{"formula": "FeV₂W", "sg": "P4/mmm", "xc": "r2SCAN meta-GGA", "V-projected spin moment magnitude from a calculation with spin-orbit coupling [Bohr magnetons]": 0.83, "W-projected spin moment magnitude from a calculation with spin-orbit coupling [Bohr magnetons]": 0.30, "Fe-projected spin moment magnitude from a calculation with spin-orbit coupling [Bohr magnetons]": 2.38, "total ms (with SOC) [μB per formula unit]": 0.64}
{"formula": "AlPd₂Pt₈", "sg": "Immm", "xc": "r2SCAN meta-GGA", "DOS(EF) [per eV per atom]": 0.84}